{"compound": "c-BN", "system": "pair made of carbon substituting for nitrogen and sulfur substituting for nitrogen (C_N–S_N), Cs geometry, charge q = 0", "method": "r2SCAN meta-GGA", "mean C–B distance (defect C to 4 B neighbours) [angstrom]": 1.550, "total spin magnetic moment [μ_B]": 0}